Simulation summary

- InAlP2 (P-4m2) with C on 12.5% of the Al sites (1.4×10²¹ cm⁻³), ordered alloy, periodic array of neutral dopants, at the undoped r2SCAN lattice, site symmetry m, no spin-orbit coupling: HSE06 on r²SCAN geometries (remark: not checked against measurements; another form is close in energy, and other methods may prefer it; one dopant per cell can't show mixed charge states) number of free carriers per dopant in the host's bands 0.00